Computed values

Within LDA, RuNiSi2 (P21) (-0.8% biaxial strain in the (100) plane) is found to have a longest distance from Si to its first shell of neighbours of 2.879 Å and a strain normal to the (100) plane of 0.807 %.
Within GGA-PBE, ordered Sn0.75Si0.25O2 (Pmmm, orthorhombic) (-1% biaxial strain in the (010) plane) is found to have a longest distance from Si to its first shell of neighbours of 1.930 Å and a strain normal to the (010) plane of 0.422 %.
Within GGA-PBE, ordered Sn0.5Si0.5O2 (C2, monoclinic) (-1.2% biaxial strain in the (010) plane) is found to have a longest distance from Si to its first shell of neighbours of 1.633 Å and a strain normal to the (010) plane of 0.558 %.
Ti3PtSi4 (Pm, monoclinic) (+1.5% uniaxial strain along [010]) was studied in GGA-PBE, where its longest distance from Si to its first shell of neighbours equals 2.802 Å and its mean transverse strain equals -0.585 %.
Within r²SCAN, La2Si2O7 (P21/m) (+1% biaxial strain in the (001) plane) is found to have a longest distance from Si to its first shell of neighbours of 1.679 Å.
Within GGA-PBE, orthorhombic tridymite (silica) (C2221, orthorhombic) (+2.4% uniaxial strain along [100]) is found to have a longest distance from Si to its first shell of neighbours of 1.625 Å.
Within LDA, ordered Ge0.25Si0.75O2 (C2, monoclinic) (+1.6% biaxial strain in the (001) plane) is found to have a longest distance from Si to its first shell of neighbours of 1.619 Å and a strain normal to the (001) plane of 0.309 %.
ordered W0.5Mo0.5Si2 (P2, monoclinic) (-0.8% biaxial strain in the (001) plane) was studied in GGA-PBEsol, where its longest distance from Si to its first shell of neighbours equals 2.685 Å and its strain normal to the (001) plane equals 0.420 %.